Calculated properties

Within PET-OMat-S (machine-learned potential), a (100)-oriented surface of NiPt2Co [I4/mmm] (3.8 Å slab) is found to have a surface energy γ of 2.1 J/m².

Within r²SCAN+SOC, a (10-10)-oriented surface of TaAs (tantalum arsenide) [P63/mmc] (11.6 Å slab) (remark: doubtful: it includes the strain energy of another functional's geometry) is found to have a surface energy γ of 1.6 J/m².

Within HSE06, the (11-20) surface of Zr2GaC [R3m] (9.9 Å film) (remark: doubtful: it includes the strain energy of another functional's geometry) is found to have a surface energy γ of 2.0 J/m².

A (100)-oriented surface of NiSc3C4 [Immm] (8.5 Å slab) was studied in r2SCAN, where its surface energy γ equals 2.3 J/m².

Within r2SCAN, the (110) surface of TaPt [Cmcm] (10.8 Å film) is found to have a surface energy γ of 2.2 J/m².

A (100)-oriented surface of NiPd2F8 [C2/m] (4.5 Å slab) was studied in LDA+SOC (remark: not the ground state; doubtful: it includes the strain energy of another functional's geometry), where its surface energy γ equals 0.9 J/m².

Within r²SCAN+D3(BJ), a (110)-oriented surface of AlCuRh2 [Fm-3m] (10.4 Å slab) is found to have a surface energy γ of 2.6 J/m².

The (010) surface of Ga5PSb4 [Imm2] (10.6 Å film) was studied in LDA (remark: doubtful: it includes the strain energy of another functional's geometry), where its surface energy γ equals 0.7 J/m².

The (100) surface of Pt5Cu4 [I4/mmm] (12.1 Å film) was studied in HSE06 (remark: doubtful: it includes the strain energy of another functional's geometry), where its surface energy γ equals 1.7 J/m².

Within HSE12s, a (100)-oriented surface of Ag3Au4Pd [I4/mmm] (8.1 Å slab) (remark: doubtful: it includes the strain energy of another functional's geometry) is found to have a surface energy γ of 0.9 J/m².

Within PBEsol, a (010)-oriented surface of In3ZrHf2 [Cmmm] (6.6 Å slab) is found to have a surface energy γ of 1.5 J/m².

The (100) surface of YTaGe [P4/nmm] (10.0 Å film) was studied in r2SCAN, where its surface energy γ equals 1.9 J/m².